formula	space group	case	functional	remark	result
monoclinic HfO2	P21/c	Zr on Hf's site, net spin 0 μB at charge 0 and 1 μB at charge -1	r2SCAN meta-GGA	one charge would lose its carrier to a band; from an extrapolated curve; such barriers missed their lab check, and real ones can be far lower	classical capture barrier from the configuration-coordinate curves (electron capture at charge 0) 0.19 eV; Marcus capture barrier (electron capture at charge 0) 0.20 eV
zinc-blende InP	F-43m	Si on P's site, net spin 1 μB at charge 0 and 0 μB at charge -1	HISS	such barriers missed their lab check, and real ones can be far lower	classical capture barrier from the configuration-coordinate curves (electron capture at charge 0) 0.66 eV
4H-SiC	-	chlorine-vacancy pair (Cl_C–V_C), h-site C next to h-site C, N↑ − N↓ equivalent to 1 μB with defect charge +2 and 0 μB with defect charge +1, not the ground-state form but a metastable one at charge +2	HSE06 hybrid DFT	from an extrapolated curve; such barriers missed their lab check, and real ones can be far lower	classical capture barrier from the configuration-coordinate curves (electron capture at charge +2) 1.42 eV
HfSiO4	I4_1/amd, No. 141	vacancy on the silicon sublattice (V_Si), spin-polarized, total moment 1 μB at charge state -3 and 0 μB at charge state -4, not the lowest-energy structure but a metastable one at charge state -4	HSE06 hybrid DFT	one charge is never the lowest (negative U); the carrier changes its orbital on the way; such barriers missed their lab check, and real ones can be far lower	classical capture barrier from the configuration-coordinate curves (electron capture at charge -3) 1.05 eV; Marcus capture barrier (electron capture at charge -3) 1.07 eV; Marcus capture barrier (hole capture at charge -4) 0.34 eV
GaN	-	manganese-vacancy pair (Mn_Ga–V_Ga), net spin moment: 1 μB for charge +2, 2 μB for charge +1	HISS	the spin is unsure; may be a broken-symmetry spin state; from an extrapolated curve; such barriers missed their lab check, and real ones can be far lower	classical capture barrier from the configuration-coordinate curves (electron capture at charge +2) 1.75 eV
monoclinic ZrO2	P21/c	vacancy of O, on the O site with 3 Zr neighbours at a mean 2.09 Å, net spin 0 μB at charge +2 and 1 μB at charge +1	r2SCAN meta-GGA	the host also self-traps holes; such barriers missed their lab check, and real ones can be far lower	classical capture barrier from the configuration-coordinate curves (hole capture at charge +1) 0.85 eV; Marcus capture barrier (hole capture at charge +1) 0.79 eV
beta-Ga2O3	-	oxygen divacancy (V_O–V_O), first O site 3-coordinate by Ga, mean 1.91 Å, second O site 4-coordinate by Ga, mean 2.01 Å, spin-only moments 1 μB (charge +3) and 0 μB (charge +2), charge +2 in a higher-lying local minimum	HSE06 hybrid DFT	one charge is never the lowest (negative U); the pair isn't bound at some charges; such barriers missed their lab check, and real ones can be far lower	classical capture barrier from the configuration-coordinate curves (electron capture at charge +3) 0.52 eV; Marcus capture barrier (electron capture at charge +3) 0.24 eV
beta-Si3N4	P63/m	Se on N's site, on the N site with 3 Si neighbours at a mean 1.74 Å, net spin 0 μB at charge -1 and 1 μB at charge -2, in a metastable form at charge -1	r2SCAN meta-GGA	it has rearranged away from the named sites; one charge is never the lowest (negative U); from an extrapolated curve; such barriers missed their lab check, and real ones can be far lower	classical capture barrier from the configuration-coordinate curves (electron capture at charge -1) 0.02 eV